With PBEsol, we obtain for ScAuIn (space group F-43m) a bulk elastic modulus of 93 GPa. With PBEsol, we obtain for Ag4I3Cl (space group Pm-3m) a bulk elastic modulus of 49 GPa. With r2SCAN, we obtain for In2BiS (space group R-3m) (remark: doubtful: it relaxed to a cell whose proportions differ from the given one's by over 8%) a bulk elastic modulus of 54 GPa. With LDA, we obtain for As5BGa2In2 (space group I-4m2, #119) a bulk elastic modulus of 74 GPa. With MACE-MPA-0 (machine-learned potential), we obtain for C2Ge3Si6Sn (space group Fmm2, #42) a bulk elastic modulus of 68 GPa. Calculations on H4SeY2 (space group R-3m, #166) with PBEsol yield a bulk elastic modulus of 89 GPa. With r2SCAN, we obtain for NbPd (space group Pmma, #51) a bulk elastic modulus of 205 GPa. With HSE06, we obtain for AlMo2W (space group Fm-3m, #225) a bulk elastic modulus of 248 GPa. With SevenNet-0 (machine-learned potential), we obtain for Nb2Tl (space group I4/mmm) a bulk elastic modulus of 110 GPa. Calculations on Fe6InSi (space group P4/mmm, #123) with PET-OMat-S (machine-learned potential) yield a bulk elastic modulus of 132 GPa. With PET-OMAD-S (machine-learned potential), we obtain for SSe2TeZn4 (space group Pmm2, #25) a bulk elastic modulus of 61 GPa. Calculations on CdNiPbRu (space group F-43m, #216) with HSE06 yield a bulk elastic modulus of 144 GPa.